Computed values

amorphous Ga-Zn oxide (Ga:Zn = 5:1), O atom (bonded to 2 Ga and 1 Zn; 3.98 Å from the defect) at an O vacancy (charge 0; the missing O was bonded to 3 Ga; nearest metals Ga at 1.5 Å, Ga at 1.7 Å, Ga at 2.4 Å, Ga at 3.1 Å and Ga at 3.4 Å)
functional: r²SCAN
remark: not checked against measurements; a learned potential made the glass; with the core hole its sign may differ
initial-state O 1s core-level binding energy shift relative to the O average in the defect-free film: 0.14 eV
O 1s BE shift (initial state only, same atom, defective minus pristine): 0.04 eV

amorphous In-Ga-Zn-O (In:Ga:Zn = 2:3:1), O atom (bonded to 1 In, 2 Ga and 1 Zn; 3.05 Å from the defect) at an O vacancy holding one H (charge -1; as H on metal; the missing O was bonded to 1 In, 1 Ga and 2 Zn; nearest metals Zn at 1.8 Å, Zn at 1.9 Å, Ga at 2.1 Å, In at 2.4 Å and In at 3.4 Å)
functional: r²SCAN
remark: not checked against measurements; a learned potential made the glass; metals trap two of the electrons, and in HSE06 such forms are almost never as stable as charge +1; without the cell's charged background, about 0.2 eV higher per unit of positive charge; with the core hole its sign may differ
initial-state O 1s core-level binding energy shift relative to the O average in the defect-free film: 0.44 eV
O 1s BE shift (initial state only, same atom, defective minus pristine): -0.23 eV

indium gallium oxide (amorphous, 1 In per 5 Ga), O atom (bonded to 3 Ga; 2.07 Å from the defect) at an O vacancy holding two H (charge +2; as one H on metal and a hydroxyl; the missing O was bonded to 3 Ga; nearest metals Ga at 1.9 Å, Ga at 1.9 Å, Ga at 3.1 Å, Ga at 3.8 Å and Ga at 3.9 Å)
functional: r²SCAN
remark: not checked against measurements; a learned potential made the glass; without the cell's charged background, about 0.2 eV higher per unit of positive charge; with the core hole its sign may differ
initial-state O 1s core-level binding energy shift relative to the O average in the defect-free film: 0.51 eV
O 1s BE shift (initial state only, same atom, defective minus pristine): 0.48 eV

indium zinc oxide (amorphous, 2 In per 1 Zn), O atom (bonded to 3 In; 2.80 Å from the defect) at an O vacancy holding one H (charge +1; as H on metal; the missing O was bonded to 2 In and 2 Zn; nearest metals Zn at 2.2 Å, Zn at 2.3 Å, In at 2.3 Å, In at 2.6 Å and In at 3.0 Å)
functional: r²SCAN
remark: not checked against measurements; a learned potential made the glass; without the cell's charged background, about 0.2 eV higher per unit of positive charge; with the core hole its sign may differ
initial-state O 1s core-level binding energy shift relative to the O average in the defect-free film: -0.04 eV
O 1s BE shift (initial state only, same atom, defective minus pristine): 0.19 eV

indium zinc oxide (amorphous, 5 In per 1 Zn), O atom (bonded to 3 In; to 2 In and 1 Zn without the defect; 3.13 Å from the defect) at interstitial H (charge -1; as H on metal; nearest metals Zn at 1.7 Å, In at 2.2 Å, In at 2.4 Å, Zn at 3.1 Å and In at 3.1 Å)
functional: r²SCAN
remark: not checked against measurements; a learned potential made the glass; usually not the lowest form at this charge; includes a lasting rearrangement of the glass; without the cell's charged background, about 0.2 eV higher per unit of positive charge; with the core hole its sign may differ
initial-state O 1s core-level binding energy shift relative to the O average in the defect-free film: -0.02 eV
O 1s BE shift (initial state only, same atom, defective minus pristine): 0.18 eV

amorphous InGaZnO4 of low density (5.24 g/cm³), O atom (bonded to 1 In, 1 Ga and 1 Zn; to 1 In, 1 Ga and 2 Zn without the defect; 2.75 Å from the defect) at an O vacancy with one H 3.1 Å away (charge -1; as H on metal; the missing O was bonded to 1 In, 2 Ga and 1 Zn; the metals nearest to the vacant site are Zn at 1.6 Å, In at 2.0 Å, Ga at 2.3 Å, In at 3.2 Å and Ga at 3.4 Å)
functional: r²SCAN
remark: not checked against measurements; a learned potential made the glass; it may ionize in a larger cell; metals trap two of the electrons, and in HSE06 such forms are almost never as stable as charge +1; without the cell's charged background, about 0.2 eV higher per unit of positive charge; with the core hole its sign may differ
initial-state O 1s core-level binding energy shift relative to the O average in the defect-free film: -0.22 eV
O 1s BE shift (initial state only, same atom, defective minus pristine): -0.53 eV

amorphous In-Ga oxide (In:Ga = 2:1), O atom (bonded to 2 In and 1 Ga; 3.93 Å from the defect) at interstitial H (charge -1; as a hydroxyl; nearest metals In at 2.1 Å, In at 2.4 Å, In at 2.4 Å, In at 2.7 Å and In at 2.8 Å)
functional: r²SCAN
remark: not checked against measurements; a learned potential made the glass; the structure isn't a minimum in HSE06; it may ionize in a larger cell; metals trap two of the electrons, and in HSE06 such forms are almost never as stable as charge +1; without the cell's charged background, about 0.2 eV higher per unit of positive charge; with the core hole its sign may differ
initial-state O 1s core-level binding energy shift relative to the O average in the defect-free film: -0.42 eV
O 1s BE shift (initial state only, same atom, defective minus pristine): 0.14 eV

amorphous In-Ga-Zn-O (In:Ga:Zn = 4:1:1), O atom (bonded to 4 In; to 2 In and 1 Zn without the defect; 2.67 Å from the defect) at interstitial H (charge -1; as a hydroxyl; nearest metals Zn at 2.4 Å, In at 2.6 Å, In at 2.7 Å, In at 3.0 Å and In at 3.3 Å)
functional: r²SCAN
remark: not checked against measurements; a learned potential made the glass; metals trap two of the electrons, and in HSE06 such forms are almost never as stable as charge +1; includes a lasting rearrangement of the glass; without the cell's charged background, about 0.2 eV higher per unit of positive charge; with the core hole its sign may differ
initial-state O 1s core-level binding energy shift relative to the O average in the defect-free film: -0.24 eV
O 1s BE shift (initial state only, same atom, defective minus pristine): 0.14 eV

gallium zinc oxide (amorphous, 2 Ga per 1 Zn), O atom (bonded to 1 Ga and 2 Zn; 2.92 Å from the defect) at an O vacancy holding one H (charge -1; as H on metal; the missing O was bonded to 3 Ga; nearest metals Ga at 1.2 Å, Ga at 1.8 Å, Ga at 2.8 Å, Ga at 2.9 Å and Zn at 3.5 Å)
functional: r²SCAN
remark: not checked against measurements; a learned potential made the glass; metals trap two of the electrons; without the cell's charged background, about 0.2 eV higher per unit of positive charge; with the core hole its sign may differ
initial-state O 1s core-level binding energy shift relative to the O average in the defect-free film: -0.64 eV
O 1s BE shift (initial state only, same atom, defective minus pristine): -0.15 eV

indium gallium oxide (amorphous, 1 In per 2 Ga), O atom (bonded to 2 In and 2 Ga; 2.79 Å from the defect) at interstitial H (charge -1; as H on metal; nearest metals In at 1.8 Å, In at 1.9 Å, Ga at 2.6 Å, Ga at 3.0 Å and Ga at 3.1 Å)
functional: r²SCAN
remark: not checked against measurements; a learned potential made the glass; usually not the lowest form at this charge; includes a lasting rearrangement of the glass; without the cell's charged background, about 0.2 eV higher per unit of positive charge; with the core hole its sign may differ
initial-state O 1s core-level binding energy shift relative to the O average in the defect-free film: 0.23 eV
O 1s BE shift (initial state only, same atom, defective minus pristine): -0.33 eV

amorphous In-Zn oxide (In:Zn = 1:5), O atom (bonded to 3 Zn; to 4 Zn without the defect; 2.97 Å from the defect) at an O vacancy holding two H (charge 0; as two H on metals; the missing O was bonded to 4 Zn; nearest metals Zn at 1.7 Å, Zn at 2.0 Å, Zn at 2.1 Å, Zn at 2.6 Å and In at 3.1 Å)
functional: r²SCAN
remark: not checked against measurements; a learned potential made the glass; with the core hole its sign may differ
initial-state O 1s core-level binding energy shift relative to the O average in the defect-free film: -0.61 eV
O 1s BE shift (initial state only, same atom, defective minus pristine): -0.12 eV

amorphous In-Ga-Zn-O (In:Ga:Zn = 3:2:1), O atom (bonded to 3 In and 1 Ga; 2.82 Å from the defect) at interstitial H (charge -1; as H on metal; nearest metals Ga at 1.5 Å, In at 2.3 Å, Ga at 3.4 Å, Ga at 3.7 Å and Zn at 3.8 Å)
functional: r²SCAN
remark: not checked against measurements; a learned potential made the glass; usually not the lowest form at this charge; includes a lasting rearrangement of the glass; without the cell's charged background, about 0.2 eV higher per unit of positive charge; with the core hole its sign may differ
initial-state O 1s core-level binding energy shift relative to the O average in the defect-free film: -0.11 eV
O 1s BE shift (initial state only, same atom, defective minus pristine): 0.00 eV